DFT results

When Ta₂NbSn₃Se₆ in #189 is calculated with DFT-HSE06, the theoretical band gap is 0.00 eV. We ran PBEsol+D3(BJ) on K2AlTlTe4 in I-42m and found that its theoretical band gap is 0.54 eV. When ordered In₀.₆Ga₀.₄As in #44 is calculated with optB86b-vdW, the theoretical band gap is 0.00 eV. We ran DFT-HSE06 on Li₃PTeSe₃ in #8 ((100)-plane biaxial strain: +1.5%, cell clamped out of plane) and found that its theoretical band gap is 2.51 eV.